hydroxylated hexagonal La2O3(0001) (10.0 OH nm⁻²), reaction O-AlMe2* + H2O → O-AlMe(OH)* + CH4 (co-reactant's ligand exchange; following O-H* + AlMe3 → O-AlMe2* + CH4; the grafted Al is bonded to one O and one OH of the surface), 1.20 nm² supercell by r2SCAN+rVV10 -> new Al-O bond length in the product 1.81 Å, new H-O bond length in the product 0.96 Å